First-principles data

Formula & Space group & Case & Functional & PBEsol equilibrium volume [Å^3/atom] & PBEsol formation energy [eV per atom] \\
\hline
rhombohedral AsBiLa2 & R-3m, no. 166 & compare: mixture & PBEsol & 31.67 & -1.281 \\